Computed values

Formula	Space group	Case	Theory	Result
TaSi2C3	#156	-	DFT (PBEsol)	bulk elastic modulus 214 GPa
B20 NiSi	P213	-2.4% uniaxial strain along [111]	PET-OMat-S (machine-learned potential)	strain energy per atom 2.919 meV/atom; uniaxial normal stress (compression negative) -3.441 GPa
PtPd	Pmmn	-	DFT (r2SCAN)	e-ph coupling constant 0.423; electronic mean free path at T = 300 K 6.049 nm
MoAl	#65	-	rSCAN	computed band gap 0.00 eV